- SiC [I4/mmm], under +2% of biaxial strain in the (001) plane: PBE+D3(BJ) (remark: doubtful) density of states within about 0.4 eV of the Fermi level 0.125 states/eV per atom
- AlHf [P$\bar{6}$m2]: LDA density of states within about 0.4 eV of the Fermi level 0.936 states/eV per atom
- W$_3$Ge$_2$Si$_4$ [I4/mmm], neutral $\mathrm{V_{Si}}$ (next to 4 Ge, 1 Si and 5 W), 36-atom cell: r2SCAN density of states within about 0.4 eV of the Fermi level 0.274 states/eV per atom
- MoW$_2$Ta$_2$N$_5$ [P3m1]: BLYP density of states within about 0.4 eV of the Fermi level 0.416 states/eV per atom
- fcc Au, neutral $\mathrm{V_{Au}}$, 27-atom cell: PBEsol density of states within about 0.4 eV of the Fermi level 0.246 states/eV per atom
- HfSiTe [P4/nmm], neutral $\mathrm{Te_{Si}}$, 24-atom cell: r²SCAN+D3(BJ) density of states within about 0.4 eV of the Fermi level 0.212 states/eV per atom
- Al$_2$Zr$_5$C$_3$ [R$\bar{3}$m], $\mathrm{N_{C}}$ (site 1 of 2), 1 in 9: r²SCAN+rVV10 density of states within about 0.4 eV of the Fermi level 0.290 states/eV per atom
- δ-MoN [P6$_3$mc]: PBEsol density of states within about 0.4 eV of the Fermi level 0.409 states/eV per atom
- AlB2-type TaB2 [P6/mmm], neutral B vacancy, 24-atom cell: PBEsol density of states within about 0.4 eV of the Fermi level 0.259 states/eV per atom
- Ge$_4$Si$_3$C [R3m]: vdW-DF-cx density of states within about 0.4 eV of the Fermi level 0.106 states/eV per atom
- Al$_6$Fe [Cmcm], neutral $\mathrm{B_{i}}$, 28-atom cell: PBEsol density of states within about 0.4 eV of the Fermi level 0.374 states/eV per atom
- CuAgLa$_2$Si$_2$ [P$\bar{6}$m2], $\mathrm{In_{Ag}}$, 1 in 4: PBEsol density of states within about 0.4 eV of the Fermi level 0.676 states/eV per atom